DFT results

r2SCAN+rVV10 gives polar orthorhombic (Pca21) Hf0.5Zr0.5O2 with C on 12.5% of the cation sites (stress-free, one quasi-random Hf14Zr14C4O64 cell) an effective coordination number of O of 2.8 and a mean bond length of O of 1.957 Å.
r2SCAN+rVV10 gives (Y, Ti)-codoped HfO2 in the antipolar Pbca structure (6.25% and 3.12% cation substitution, respectively, with compensating vacancies at 1.56% of O sites) (fully relaxed, single Hf29Y2TiO63 SQS) an effective coordination number of O of 3.4 and a mean bond length of O of 2.126 Å.